compound & space group & theory & remark & result \\
\hline
tetragonal palladium(IV) oxide & P4_2/mnm & r2SCAN+rVV10//rev-vdW-DF2 & not checked against measurements; counts from a falsely ferromagnetic state of an element; has imaginary modes; open d shells are described poorly without a U & enthalpy of formation at 298 K from solid Pd and O2 gas at 1 bar (harmonic approximation) -0.443 eV/atom \\
tetragonal tantalum monophosphide & I4_1md & rev-vdW-DF2 & not checked against measurements & heat of formation at 298 K from solid tantalum and black phosphorus, with harmonic phonons -0.963 eV/atom \\
orthorhombic Rh2Si & Pnma & rev-vdW-DF2 & - & ΔH_f(298 K), harmonic approximation -0.692 eV/atom \\
C15 ScAl2 & Fd-3m & rev-vdW-DF2 & - & ΔH_f(298 K), harmonic approximation -0.495 eV/atom \\
RhH & Fm-3m & RPBE//rev-vdW-DF2 & not checked against measurements & enthalpy of formation at 298 K from solid Rh and H2 gas at 1 bar (harmonic approximation) 0.085 eV/atom \\
tetragonal V3B2 & P4/mbm & optB88-vdW//rev-vdW-DF2 & not checked against measurements & ΔH_f(298 K), harmonic approximation -0.705 eV/atom \\
W17O47 & P2/m & rev-vdW-DF2 & not checked against measurements; its phonons are doubtful; open d shells are described poorly without a U & enthalpy of formation at 298 K from solid W and O2 gas at 1 bar (harmonic approximation) -2.259 eV/atom \\
CdCl2-type nickelous chloride & - & optB88-vdW//rev-vdW-DF2 & not checked against measurements; open d shells are described poorly without a U & enthalpy of formation at 298 K from solid Ni and Cl2 gas at 1 bar (harmonic approximation) -0.849 eV/atom \\